PBEsol predicts that NaGeP in No. 160 has a harmonic average of the effective mass of holes over crystal directions of 0.439 mₑ, a polycrystalline shear modulus in the Voigt-Reuss-Hill approximation of 27.53 GPa, a Hill-averaged Young's modulus of 67.96 GPa, a C11 of 110.5 GPa and a C12 of 23.27 GPa.

PET-OMAD-S (machine-learned potential) gives AgCu2In5 in Cm (-0.8% biaxial strain in the (001) plane) a ΔE vs. the undeformed cell of 0.569 meV/atom and a direction-averaged in-plane stress σip (positive for tension) of -0.581 GPa.

revTPSS gives Pd5AgP in No. 123 a DOS near EF (about ±0.2 eV) of 0.479 states/eV per atom.

PBEsol predicts that Y2ScBiS6 in No. 12 (at the lattice parameters of Y2LuScS6) has a calculated E_gap of 0.23 eV.

GW (G0W0 from HSE06) gives Ti3Pt4Bi4 in No. 121 (biaxially strained by +2% in the (100) plane) a calculated E_gap of 0.61 eV.

HSE06+D3(BJ) predicts that C6H4BCl3N2Se in C2/m (at 4.5 GPa) (remark: doubtful) has a harmonic average of the effective mass of holes over crystal directions of 1.651 mₑ.

SevenNet-l3i5 (machine-learned potential) gives NbRu in No. 129 a polycrystalline shear modulus in the Voigt-Reuss-Hill approximation of 41.27 GPa, a Hill-averaged Young's modulus of 116.2 GPa, a C11 of 246.3 GPa, a C12 of 207.9 GPa, a C13 of 171.1 GPa and a C33 of 288.4 GPa.

PET-OMat-S (machine-learned potential) predicts that TiIr2Ga in No. 139 has an enthalpy of formation of -0.77 eV atom⁻¹.